Q: What does GGA-PBEsol give for the (100) surface plane of Li3AgCl3Br [I4mm, No. 107] (film thickness 7.8 Å) (remark: doubtful: it includes the strain energy of another functional's geometry)?
A: The surface energy is 0.24 J/m².